First-principles data

1L-α-In₂Se₃ (tetrahedral In down)/Ti₂CCl₂ interface by r2SCAN+rVV10 => unrelaxed separation energy per unit area 0.220 J m-2, vertical distance between the monolayer and the surface 3.447 Å, WF of the contact 4.643 eV, change in E_vac after adding the 2D layer 1.413 eV
Fddd TiGe2(010) on P63/mmc Zr(0001) by r2SCAN+rVV10 => separation work 3.24 J m-2, shortest interatomic distance across the interface 2.65 Å, ΔΦ (film relative to the substrate) 0.34 eV
Ni3Sc on amorphous Al2O3 by r²SCAN (remark: a learned potential made the glass) => vacuum work function of the separated metal slab 3.278 eV, unrelaxed interfacial separation energy per unit area 2.692 J m-2
KPrS₂ (0001) covered by Ge₂Sb₂Te₅ (0001) by r2SCAN+rVV10 => separation work 0.23 J m-2, shortest interatomic distance across the interface 3.65 Å, interface dipole Δ 1.53 eV
In (101) bonded to Al₂O₃ (011̄2) (corundum type) by r2SCAN+rVV10 with HSE06 band edges => n-type Schottky barrier 3.60 eV
BP (110) with a V₃Si overlayer by r²SCAN => γ_int 1.18 J m-2
a-SiO₂/largely crystalline HfO₂ with a mixed AlO_x–BaO_x layer (50% Al, 50% Ba) by r²SCAN (remark: a learned potential made the glass) => ΔVth -0.695 V, added thickness 2.518 Å, (E − E_crystalline oxide) per cation -0.731 eV
CdO (100) contacted by PtTe₂ (0001) by r2SCAN+rVV10 with HSE06 band edges (remark: this method failed a lab check: a barrier's change between two metals on one substrate) => n-type Schottky barrier -0.22 eV, p-type Schottky barrier 1.10 eV
GaP (100) covered by PbSb₂O₆ (101̄2) by r2SCAN+rVV10 => separation work 1.72 J m-2, shortest interatomic distance across the interface 1.84 Å, interface dipole Δ 0.42 eV
hexagonal MoS₂ (0001) contacted by Al (111) by r2SCAN+rVV10 with HSE06 band edges (remark: this method failed a lab check: a barrier's change between two metals on one substrate) => n-type Schottky barrier 0.47 eV, p-type Schottky barrier 0.97 eV; vs measured: Al on MoS2: Schottky barrier for electrons = 50 meV (monolayer, approximate, transistor contact)
CaCrO₄ (101) contacted by Cr (100) by r2SCAN+rVV10 with HSE06 band edges (remark: this method failed a lab check: a barrier's change between two metals on one substrate) => n-type Schottky barrier 0.88 eV, p-type Schottky barrier 2.68 eV
In₀.₃₁₂₅Al₀.₆₈₇₅N/Al₀.₃₇₅Ga₀.₆₂₅N heterostructure, pseudomorphic on ZnO(0001) by HSE06 + spin-orbit coupling => conduction band step from the first layer to the second layer 0.519 eV, theoretical Eg(second layer) 3.634 eV
stack of two AuBr monolayers by r2SCAN+rVV10 => interfacial work of separation 0.254 J m-2, interlayer shear force constant per unit area 17.7 GPa/nm, gap between the layers' outermost nuclei 2.350 Å
H as an interstitial at the interface of Pt(311) on GaN(10-10), 2.02×10¹⁴ per cm² by HSE (remark: a lone dopant may differ; an idealized interface; the same calculation in r2SCAN failed its lab check on Si and Ge) => electron Schottky barrier height 1.81 eV, SBH for holes 1.38 eV
interfacial Ni_Mo in MoSi₂(110)/Si(001), 1.12×10¹⁴ per cm² by HSE (remark: another sort of site lies lower; an idealized interface; the same calculation in r2SCAN failed its lab check) => energy of an interstitial at the interface relative to the main interface site -0.76 eV, ΔE (substituting for Mo in MoSi₂ atomic layer 2, relative to the main interface site) 0.00 eV, energy for Mo-site substitution in the MoSi₂ interior with respect to the main interfacial site 1.23 eV
GaP (110) covered by Nb₄O₅ (100) by r2SCAN+rVV10 => shortest interatomic distance across the interface 1.93 Å, interface dipole Δ -0.41 eV
Au(Re) solid solution by r²SCAN => d(SFE)/dc 4.826 mJ/m² per at.%, pure-metal stacking-fault energy 32.428 mJ/m², change in crystal volume due to one solute atom -1.558 Å³
P6/mmm CoSn(20-21) on Pa-3 MgTe2(100) by r2SCAN+rVV10 => shortest interatomic distance across the interface 2.36 Å, interface dipole Δ 0.05 eV
P-4m2 AlInAs2(100) [zincblende (110)] on I-42d AgInSe2(110) by r2SCAN+rVV10 => separation work 1.38 J m-2, shortest interatomic distance across the interface 2.41 Å, interface dipole Δ -0.04 eV
ZnTe (110)/cubic BN (110) interface by r2SCAN+rVV10 with HSE06 band edges => valence band step from the substrate to the film 2.21 eV, conduction band step from the substrate to the film -1.55 eV
film of crystalline V₃Ti on amorphous ZrO₂, with 2 O/nm² at the interface by r²SCAN (remark: a learned potential made the glass) => vacuum work function of the separated metal slab 4.438 eV, unrelaxed interfacial separation energy per unit area 4.057 J m-2
SnO₂ (110) covered by HoRh (110) by r2SCAN+rVV10 => shortest interatomic distance across the interface 2.00 Å, interface dipole Δ -2.04 eV
Nb (110) covered by orthorhombic SrZrO₃ (001) (distorted by relaxation) by r2SCAN+rVV10 (remark: it rests on a soft mode; this method missed its lab check) => out-of-plane static εr of the film 30.5
P63/mmc Ti(0001) on P-6m2 GaSe(0001) by r2SCAN+rVV10 with HSE06 band edges (remark: this method failed a lab check: a barrier's change between two metals on one substrate) => n-type Schottky barrier 1.71 eV, p-type Schottky barrier 0.07 eV
AlGaN₂ (100) [wurtzite (11-20)] contacted by ScB₂ (112̄0) by r2SCAN+rVV10 with HSE06 band edges (remark: this method failed a lab check: a barrier's change between two metals on one substrate) => n-type Schottky barrier 1.25 eV, p-type Schottky barrier 3.14 eV
Al₀.₆₈₇₅Ga₀.₃₁₂₅N/AlN heterostructure, pseudomorphic on AlN(0001) by HSE06 + spin-orbit coupling (remark: this method failed a lab check: barrier for holes) => valence band step from the second layer to the first layer 0.279 eV
AlInAs₂ (100) [zincblende (110)]/hexagonal CuI (112̄0) interface by r2SCAN+rVV10 with HSE06 band edges => valence band step from the substrate to the film 0.35 eV, conduction band step from the substrate to the film -0.85 eV
Ia-3 Dy2O3(110) on R-3m RbHoO2(10-14) by r2SCAN+rVV10 with HSE06 band edges (remark: 4f levels left out) => valence band step from the substrate to the film -0.19 eV, conduction band step from the substrate to the film 0.24 eV
diamond (001) with a Pd₂B overlayer by r²SCAN => γ_int 4.20 J m-2
AgMg (110) bonded to TaN (110) (rock salt type) by r2SCAN+rVV10 => interface distance d_int 2.30 Å
AlN (101̄0) contacted by Sc₂C (011̄1) by r2SCAN+rVV10 with HSE06 band edges (remark: this method failed a lab check: a barrier's change between two metals on one substrate) => n-type Schottky barrier 2.33 eV, p-type Schottky barrier 3.31 eV
ZnTe (100)/GaSb (100) interface, lattice match 2 by r2SCAN+rVV10 with dielectric-dependent hybrid r2SCAN band edges (remark: this method missed its lab check) => conduction band step from the substrate to the film 1.11 eV; vs measured: the interface of GaSb with ZnTe: conduction band offset = 1.25 eV (in size, crystalline ZnTe on GaSb(110), photoemission)